Calculated properties

| Crystal | Case | Theory | Remark | Core-level C 1s binding-energy shift (relative to C bonded to 4 C in gaseous Hthd, a mean over 2 such atoms) [eV] |
|---|---|---|---|---|
| TMS-functionalized α-cristobalite SiO2(101) with 2.4 O-TMS and 2.4 OH per nm² | C atom (in a molecule with no bond to the surface; bonded to 4 C; one of 2 alike) of intact adsorbed 2,2,6,6-tetramethyl-3,5-heptanedione (enol), areal coverage of 0.61 per square nanometer | PBEsol ΔSCF on r2SCAN+rVV10 geometries | not checked against measurements; one of several forms of this termination | -0.41 |